Q: What does r2SCAN with HSE06 band edges give for the Ta interstitial in ordered Hf₀.₅Zr₀.₅O₂ (space group Cmmm, no. 65) (with the pure elements as reservoirs) (remark: a lower state may be missing; an unsure finite-size correction; not checked against measurements)?
A: The energy of defect formation with the Fermi level at the gap centre is -0.81 eV and the lowest-formation-energy charge state at midgap is 5 e.

Q: What does r2SCAN+rVV10 with HSE06 band edges give for Ge on the Sb site in orthorhombic Sb₂Se₃ (space group Pnma, no. 62) (on the 4c site with 6 Se neighbours at a mean 2.95 Å, with the pure elements as reservoirs) (remark: not checked against measurements)?
A: The energy of defect formation with the Fermi level at the gap centre is 0.35 eV and the lowest-formation-energy charge state at midgap is -1 e.

Task: estimate the r2SCAN with HSE06 band edges result for the N interstitial in ZnInGaO₄ (space group R3m, no. 160) (with the pure elements as reservoirs) (remark: a lower state may be missing; not checked against measurements).
Answer: energy of defect formation with the Fermi level at the gap centre 3.61 eV and lowest-formation-energy charge state at midgap 1 e

Q: What does rev-vdW-DF2 with HSE06 band edges give for Zn on Al's site in ScAl7N8 (space group Cm) (an ordered alloy, on the 2a site with 4 N neighbours at a mean 1.91 Å, with the pure elements as reservoirs) (remark: not checked against measurements)?
A: The energy of defect formation with the Fermi level at the gap centre is 3.08 eV and the lowest-formation-energy charge state at midgap is -1 e.

Q: What does HSE06 give for Y on the Si site in Si₂ON₂ (space group Cmc2₁, no. 36) (with the pure elements as reservoirs) (remark: a hybrid suits this metal reservoir poorly; not checked against measurements)?
A: The energy of defect formation with the Fermi level at the gap centre is 1.29 eV, the lowest-formation-energy charge state at midgap is -1 e, the formation energy at the VBM for charge state +3 is 1.67 eV, the formation energy at the VBM for charge state 0 is 3.58 eV and the formation energy at the VBM for charge state -1 is 4.59 eV.

Q: What does rev-vdW-DF2 with HSE06 band edges give for Ba on the Ge site in ordered Ge₀.₂₅Si₀.₇₅ (space group P4̄m2, no. 115) (an ordered alloy, with the pure elements as reservoirs) (remark: not converged with the cell's size; not checked against measurements)?
A: The energy of defect formation with the Fermi level at the gap centre is 2.89 eV and the lowest-formation-energy charge state at midgap is 0.00 e.

Q: What does HSE06 give for the O interstitial in molybdenite (MoS₂) (space group P6₃/mmc, no. 194) (with the pure elements as reservoirs) (remark: a lower state may be missing; not checked against measurements)?
A: The energy of defect formation with the Fermi level at the gap centre is 0.08 eV, the lowest-formation-energy charge state at midgap is 0.00 e and the formation energy at the VBM for charge state 0 is 0.08 eV.

Q: What does HSE06 give for N on O's site in Pb2ZrTiO6 (space group R3m) (on the 9b site with 1 Zr + 1 Ti + 1 Pb neighbours at a mean 2.19 Å, with the pure elements as reservoirs) (remark: not checked against measurements)?
A: The energy of defect formation with the Fermi level at the gap centre is 4.18 eV, the lowest-formation-energy charge state at midgap is -1 e, the formation energy at the VBM for charge state +4 is -0.41 eV and the formation energy at the VBM for charge state -1 is 6.14 eV.

Q: What does HSE06 give for the B interstitial in beta-MoSi₂ (with the pure elements as reservoirs) (remark: an unsure finite-size correction; a lower state may be missing; not checked against measurements)?
A: The energy of defect formation with the Fermi level at the gap centre is 4.02 eV, the lowest-formation-energy charge state at midgap is 3 e, the formation energy at the VBM for charge state +3 is 3.21 eV, the formation energy at the VBM for charge state +2 is 3.54 eV, the formation energy at the VBM for charge state +1 is 3.91 eV and the formation energy at the VBM for charge state -1 is 4.84 eV.

Q: What does HSE06 give for As on the Be site in wurtzite BeO (with the pure elements as reservoirs) (remark: not checked against measurements)?
A: The energy of defect formation with the Fermi level at the gap centre is 10.14 eV, the lowest-formation-energy charge state at midgap is 1 e, the formation energy at the VBM for charge state +3 is -0.52 eV, the formation energy at the VBM for charge state +1 is 5.36 eV, the formation energy at the VBM for charge state 0 is 10.57 eV and the formation energy at the VBM for charge state -1 is 16.49 eV.

Task: estimate the rev-vdW-DF2 with HSE06 band edges result for C on Y's site in rhombohedral YOF (space group R-3m) (with the pure elements as reservoirs) (remark: not checked against measurements).
Answer: energy of defect formation with the Fermi level at the gap centre 8.93 eV and lowest-formation-energy charge state at midgap 1 e

Q: What does HSE06 give for Bi on the Zr site in baddeleyite (ZrO₂) (with the pure elements as reservoirs) (remark: a hybrid suits this metal reservoir poorly; not checked against measurements)?
A: The energy of defect formation with the Fermi level at the gap centre is 8.36 eV, the lowest-formation-energy charge state at midgap is -1 e, the formation energy at the VBM for charge state +1 is 7.00 eV and the formation energy at the VBM for charge state -1 is 10.99 eV.

Task: estimate the HSE06 result for In on the Mg site in MgO (space group Fm3̄m, no. 225) (with the pure elements as reservoirs) (remark: a lower state may be missing; not checked against measurements).
Answer: energy of defect formation with the Fermi level at the gap centre 3.73 eV, lowest-formation-energy charge state at midgap 1 e, formation energy at the VBM for charge state +1 0.46 eV and formation energy at the VBM for charge state -1 12.16 eV

Q: What does rev-vdW-DF2 with HSE06 band edges give for the P interstitial in cubic BAs (space group F4̄3m, no. 216) (with the pure elements as reservoirs) (remark: a lower state may be missing; not converged with the cell's size; not checked against measurements)?
A: The energy of defect formation with the Fermi level at the gap centre is 6.54 eV and the lowest-formation-energy charge state at midgap is -1 e.

Q: What does HSE06 give for Zn on the Al site in w-AlN (with the pure elements as reservoirs) (remark: a lower state may be missing; not checked against measurements)?
A: The energy of defect formation with the Fermi level at the gap centre is 3.20 eV, the lowest-formation-energy charge state at midgap is -1 e, the formation energy at the VBM for charge state +1 is 4.93 eV, the formation energy at the VBM for charge state 0 is 5.09 eV and the formation energy at the VBM for charge state -1 is 6.00 eV.

Task: estimate the rev-vdW-DF2 with HSE06 band edges result for the Al interstitial in ZB InP (with the pure elements as reservoirs) (remark: a lower state may be missing; not checked against measurements).
Answer: energy of defect formation with the Fermi level at the gap centre 1.76 eV and lowest-formation-energy charge state at midgap 2 e

Task: estimate the r2SCAN with HSE06 band edges result for Ga on the Si site in zinc blende Ge₀.₅Si₀.₅ (with the pure elements as reservoirs) (remark: not checked against measurements).
Answer: energy of defect formation with the Fermi level at the gap centre 0.01 eV and lowest-formation-energy charge state at midgap -1 e

Task: estimate the r2SCAN with HSE06 band edges result for Gd on the Zn site in inverse spinel Zn₂SnO₄ (space group P4₁22, no. 91) (on the 4c site with 4 O neighbours at a mean 1.99 Å, with the pure elements as reservoirs) (remark: the guest's 4f shell is frozen; not checked against measurements).
Answer: energy of defect formation with the Fermi level at the gap centre -5.24 eV and lowest-formation-energy charge state at midgap 1 e

Task: estimate the HSE06 result for Ta on Al's site in InAl7N8 (space group Cm) (an ordered alloy, on the 4b site with 4 N neighbours at a mean 1.90 Å, with the pure elements as reservoirs) (remark: a hybrid suits this metal reservoir poorly; not checked against measurements).
Answer: energy of defect formation with the Fermi level at the gap centre 1.67 eV, lowest-formation-energy charge state at midgap 2 e, formation energy at the VBM for charge state +2 -2.88 eV, formation energy at the VBM for charge state +1 0.27 eV and formation energy at the VBM for charge state 0 4.12 eV

Task: estimate the r2SCAN with HSE06 band edges result for Sn on the Hf site in zircon-type HfSiO₄ (with the pure elements as reservoirs) (remark: not checked against measurements).
Answer: energy of defect formation with the Fermi level at the gap centre 6.86 eV and lowest-formation-energy charge state at midgap 0.00 e

Q: What does rev-vdW-DF2 with HSE06 band edges give for interstitial Co in tetragonal PbTiO3 (space group P4mm) (with the pure elements as reservoirs) (remark: a lower state may be missing; not checked against measurements)?
A: The energy of defect formation with the Fermi level at the gap centre is 1.16 eV and the lowest-formation-energy charge state at midgap is 1 e.

Q: What does r2SCAN+rVV10 with HSE06 band edges give for Re on the B site in hexagonal BN (with the pure elements as reservoirs) (remark: not converged with the cell's size; not checked against measurements)?
A: The energy of defect formation with the Fermi level at the gap centre is 8.29 eV and the lowest-formation-energy charge state at midgap is 0.00 e.

Task: estimate the rev-vdW-DF2 with HSE06 band edges result for Si on the O site in rutile SnO₂ (with the pure elements as reservoirs) (remark: an unsure finite-size correction; not checked against measurements).
Answer: energy of defect formation with the Fermi level at the gap centre 0.27 eV and lowest-formation-energy charge state at midgap 4 e

Task: estimate the HSE06 result for the P interstitial in CuAu-ordered Ga₀.₅Al₀.₅As (space group P4̄m2, no. 115) (an ordered alloy, with the pure elements as reservoirs) (remark: a lower state may be missing; not checked against measurements).
Answer: energy of defect formation with the Fermi level at the gap centre 3.05 eV, lowest-formation-energy charge state at midgap -1 e, formation energy at the VBM for charge state +1 2.29 eV and formation energy at the VBM for charge state -1 3.98 eV

Task: estimate the rev-vdW-DF2 with HSE06 band edges result for N on S's site in 1T-HfS2 (space group P-3m1) (with the pure elements as reservoirs) (remark: not checked against measurements).
Answer: energy of defect formation with the Fermi level at the gap centre 1.03 eV and lowest-formation-energy charge state at midgap -1 e

Task: estimate the r2SCAN with HSE06 band edges result for the Zn interstitial in beta-Si₃N₄ (in the growth that favours it most, with chemical potentials relative to the elements of 0 eV for Zn) (remark: a lower state may be missing; not checked against measurements).
Answer: energy of defect formation with the Fermi level at the gap centre 4.04 eV

Task: estimate the HSE06 result for Mo on Ge's site in diamond-cubic Ge (space group Fd-3m) (with the pure elements as reservoirs) (remark: an unsure finite-size correction; a hybrid suits this metal reservoir poorly; not checked against measurements).
Answer: energy of defect formation with the Fermi level at the gap centre 2.77 eV, lowest-formation-energy charge state at midgap 0.00 e, formation energy at the VBM for charge state 0 2.77 eV and formation energy at the VBM for charge state -1 3.47 eV

Q: What does rev-vdW-DF2 with HSE06 band edges give for interstitial H in zinc-blende GaP (space group F-43m) (with the pure elements as reservoirs) (remark: not checked against measurements)?
A: The energy of defect formation with the Fermi level at the gap centre is 1.64 eV and the lowest-formation-energy charge state at midgap is 1 e.

Q: What does HSE06 give for In on the Ca site in α-CaF₂ (with the pure elements as reservoirs) (remark: not checked against measurements)?
A: The energy of defect formation with the Fermi level at the gap centre is 4.86 eV, the lowest-formation-energy charge state at midgap is 1 e, the formation energy at the VBM for charge state +1 is 0.14 eV, the formation energy at the VBM for charge state -1 is 12.40 eV and the formation energy at the VBM for charge state -3 is 30.87 eV.

Task: estimate the rev-vdW-DF2 with HSE06 band edges result for the Li interstitial in B-Nb₂O₅ (space group C2/c, no. 15) (with the pure elements as reservoirs) (remark: a lower state may be missing; not checked against measurements).
Answer: energy of defect formation with the Fermi level at the gap centre -3.47 eV and lowest-formation-energy charge state at midgap 1 e

Q: What does rev-vdW-DF2 with HSE06 band edges give for interstitial F in trigonal Te (space group P3121) (with the pure elements as reservoirs) (remark: an unsure finite-size correction; a lower state may be missing; not checked against measurements)?
A: The energy of defect formation with the Fermi level at the gap centre is -1.71 eV and the lowest-formation-energy charge state at midgap is 1 e.

Q: What does r2SCAN+rVV10 with HSE06 band edges give for Si on the In site in ordered In₀.₇₅Al₀.₂₅As (space group P4̄3m, no. 215) (an ordered alloy, with the pure elements as reservoirs) (remark: not checked against measurements)?
A: The energy of defect formation with the Fermi level at the gap centre is 0.68 eV and the lowest-formation-energy charge state at midgap is 1 e.